First-principles data

| Compound | Symmetry | Method | Result |
|---|---|---|---|
| monoclinic beryllium metaphosphate | #14 | r2SCAN | crystal density 2.65 g/cm³; E_hull (compound itself excluded from the hull) -100 meV atom⁻¹; cohesive energy 5.57 eV/atom |
| orthorhombic BaAl₂ | #74 | PBE | crystal density 3.89 g/cm³; E_hull (compound itself excluded from the hull) 4 meV atom⁻¹; cohesive energy 3.17 eV/atom; N(EF) 0.14 per eV per atom |
| orthorhombic Cs₂NaLaAs₂ | #72 | r2SCAN | computed energy gap 1.5 eV |
| triclinic Pd₃BrCl₅ | #2 | r2SCAN+rVV10 | crystal density 4.55 g/cm³; E_hull (compound itself excluded from the hull) 40 meV atom⁻¹; cohesive energy 3.00 eV/atom |
| TlCrF3 | Pm-3m | r2SCAN | volume per atom 15 Å^3/atom |
| dolomite-type barium titanium borate | - | HSE06 | computed energy gap 4.2 eV |
| LiPbF3 | P63 | r2SCAN+rVV10 | crystal density 7.37 g/cm³; E_hull (compound itself excluded from the hull) 32 meV atom⁻¹; cohesive energy 4.28 eV/atom |
| orthorhombic Sr₂OI₂ | #72 | r2SCAN+rVV10 | crystal density 4.73 g/cm³; E_hull (compound itself excluded from the hull) -9 meV atom⁻¹; cohesive energy 4.35 eV/atom |